First-principles data

At the HSE06, intrinsic part, bands filled at 300 K level, Bi4Te in Cm shows a spin Hall conductivity (HSE06) of 599 ħ/e S/cm and a collinear spin Hall conductivity from HSE06 with spins parallel to the spin current of 365 ħ/e S/cm.

At the HSE06, intrinsic part, bands filled at 300 K level, U2Mo in P6/mmm shows a spin Hall conductivity (HSE06) of -1954 ħ/e S/cm and a collinear spin Hall conductivity from HSE06 with spins parallel to the spin current of 1326 ħ/e S/cm.

According to HSE06, intrinsic part, bands filled at 300 K, B2 OsSi has a spin Hall conductivity (HSE06) of -210 ħ/e S/cm and a collinear spin Hall conductivity from HSE06 with spins parallel to the spin current of 0 ħ/e S/cm.

At the HSE06, intrinsic part, bands filled at 300 K level, Li3TaMo2Os2Ir4 in P-3m1 shows a spin Hall conductivity (HSE06) of 285 ħ/e S/cm and a collinear spin Hall conductivity from HSE06 with spins parallel to the spin current of 9 ħ/e S/cm.